Crystal; Case; Theory; Remark; Result
slab model of the antipolar orthorhombic Pbca HfO2 (100) surface (free-standing, 6 cation layers); Miller indices referred to a 10.0 × 5.2 × 5.0 Å cell, NH substituted for O, 1 per 26 Å² surface cell on each side; one-shot HSE06 on r2SCAN+rVV10 orbitals and geometries; "not checked against measurements; sensitive to the arrangement of H; the k-mesh can miss a band edge"; "average ionization potential of the two surfaces 6.35 eV; mean electron affinity of the two faces 2.04 eV; computed band gap (counting any surface states) 4.31 eV"
vacuum-separated Hf0.5Zr0.5O2 (101) slab containing 8 cation planes and constructed from the non-centrosymmetric orthorhombic structure (space group Pca2_1); alternating hafnium and zirconium planes, polar along c, strained +1.5% in both in-plane directions, both faces bare; one-shot HSE06 on r2SCAN+rVV10 orbitals and geometries; "not checked against measurements; it may have no barrier to the lower form; only metastable; the k-mesh can miss a band edge"; "ionization energy (IE) of the surface toward which the polarization points 5.80 eV; IP (P⁻ surface) 7.44 eV; EA (positive polar face) 1.43 eV; depth of the conduction band minimum below the vacuum level of the negative polar face 3.07 eV; computed band gap (counting any surface states) 4.37 eV"